Computed values

With r2SCAN, we obtain for Y₂Ni₃PdAs₄ (P4̄m2, No. 115) a field gradient Vzz (Y) of -0.74 ×10²¹ V/m² and a field gradient's asymmetry (Y) of 0.17.